Simulation summary

amorphous phase of InGaZnO4 (270 K/ps quench), O atom (bonded to 2 In, 1 Ga and 1 Zn; 2.97 Å from the defect) at an O vacancy holding one H (charge +1; as H on metal; the missing O was bonded to 2 In and 2 Zn; nearest metals Zn at 2.0 Å, Zn at 2.0 Å, In at 2.1 Å, Zn at 3.2 Å and Ga at 3.3 Å) by LAK on r2SCAN geometries (remark: such values missed their lab check; a learned potential made the glass; includes a lasting rearrangement of the glass) -> ¹⁷O QCC (C_Q) 2.93 MHz